Calculated properties

1. CsTlSn2S3 [C2]: DD-r2SCANH with spin-orbit coupling excess of the least direct gap over the band gap by DD-r2SCANH 0.16 eV
2. Hf$_{4}$Ni$_{4}$GaGe$_{2}$Sb [I$\bar{4}$2m]: r²SCAN bulk modulus 150 GPa
3. Nb2GaC MAX phase [P63/mmc]: PBEsol density 7.83 g/cm³, energy above competing phases -44 meV/atom, states at Fermi level 0.44 per eV per atom; vs measured: density = 7.73 g/cm³
4. tantalum vanadium oxide TaV$_{3}$O$_{7}$ [P1]: r2SCAN+U shear modulus 88 GPa, Young's modulus 230 GPa
5. Cu2ZnTiS4 [I-4, no. 82]: HISS computed band gap by HISS 2.23 eV, computed excess of the least direct gap over the band gap by HISS 0.43 eV
6. Ag$_{2}$ZnSiTe$_{4}$ [Pc], temperature: 600, bands: hse06, carriers: electrons, doping: 19: AMSET without the carriers' screening of phonons (r2SCAN's bands fitted to HSE06's, with spin-orbit coupling) mobility of electrons at 600 K by AMSET 152 cm²/(V s), mobility of electrons at 600 K by AMSET along the second-best axis 146 cm²/(V s), share of polar phonons in the pure crystal's scattering of electrons at 600 K 90 %, rate at which polar phonons scatter electrons in the pure crystal at 600 K 42.2 per ps, mobility with 10¹⁹ electrons per cm³ at 600 K by AMSET 87 cm²/(V s), conductivity with 10¹⁹ electrons per cm³ at 600 K by AMSET 140 S/cm
7. lithium tantalum oxide LiTaO$_{2}$ [P6$_{3}$/mmc]: Boltzmann equation in r2SCAN share of the lattice thermal conductivity that is tunnelling between modes in r2SCAN at 300 K 0.00 %, ratio of the best direction's lattice thermal conductivity to the worst's at 300 K by the Boltzmann equation in r2SCAN 4.50, lattice thermal conductivity in its worst direction at 300 K by the Boltzmann equation in r2SCAN 8.01 W/(m K), mean width of the phonons, as a share of their frequency, in r2SCAN at 300 K 1.6 %, mean lattice thermal conductivity at 300 K by the Boltzmann equation in r2SCAN 26.68 W/(m K)
8. Li$_{2}$BaGaAlO$_{2}$N$_{2}$ [P2/m]: LDA volume 11.6 Å³ per atom
9. CePd6O8 [Immm]: r²SCAN density 7.84 g/cm³, energy above competing phases 63 meV/atom, cohesive energy 4.57 eV/atom
10. Pd-Cu-Zn compound PdCu$_{3}$Zn$_{4}$ [I4/mmm]: r²SCAN bulk modulus 140 GPa
11. tantalum selenide Ta$_{5}$Se$_{8}$ [P6$_{3}$/mmc]: r2SCAN+rVV10 formation energy -0.91 eV per atom
12. Li$_{5}$Sc$_{2}$TaSb$_{16}$O$_{32}$ [C222]: r2SCAN+rVV10 magnetic moment 0.00 μB per atom
13. LiMg$_{11}$HgAu$_{5}$Al$_{6}$O$_{24}$ [P$\bar{1}$]: r2SCAN with independent particles and HSE06's gap, at long wavelengths long-wave birefringence by independent particles 0.287, long-wave refractive index by independent particles 2.24
14. Ba4InSb3O12 [P4/mmm]: perturbation theory for the dielectric response (r2SCAN) electronic permittivity behind the polarons 5.52
15. magnesium aluminum iridium sulfide MgAlIrS$_{4}$ [Imma], (0 0 1)-oriented surface: r²SCAN (remark: may be polar) surface energy 1.08 J/m²
16. BaSr$_{3}$In$_{6}$Ga$_{2}$Ge$_{15}$ [R3], temperature: 300: r²SCAN lattice thermal conductivity in its best direction at 300 K by the Boltzmann equation in r2SCAN 0.40 W/(m K), mean lattice thermal conductivity with one isotope of each element at 300 K by the Boltzmann equation in r2SCAN 0.40 W/(m K), share of the heat-carrying phonons' scattering that is by four-phonon collisions at 300 K by the Boltzmann equation in r2SCAN 11.6 %, free path beyond which half of the heat is carried at 300 K by the Boltzmann equation in r2SCAN 11.0 nm, lattice thermal conductivity along a at 300 K by the Boltzmann equation in r2SCAN 0.40 W/(m K), lattice thermal conductivity along b at 300 K by the Boltzmann equation in r2SCAN 0.40 W/(m K)